Simulation summary

| crystal | theory | remark | total magnetic moment (spin only) in charge state +1 [μB] | nearest-neighbour Cl–S distance in charge state +1 [Å] | perpendicular height of the Cl atom above the sheet's outermost atomic plane for q = +1 [Å] | net atomic charge of Cl from Bader analysis, charge state +1 [e] | total magnetic moment (spin only) in charge state 0 [μB] | nearest-neighbour Cl–S distance in charge state 0 [Å] |
|---|---|---|---|---|---|---|---|---|
| adsorbed chlorine atom on freestanding single-layer WS2 (2H phase) under a biaxial tensile strain of 2% | HSE06 | such sites, shapes and spins missed their lab check | 0.0 | 2.01 | 1.88 | -0.15 | 1 | 2.49 |